DFT results

Calculations on Zn5I2O12 [Pn-3] with an optimally tuned hybrid (PBE-based) yield a tuned short-range Hartree–Fock exchange fraction of 26.0 % and a position variance ⟨r²⟩ − ⟨r⟩² of the tuning Wannier function of 0.87 Å².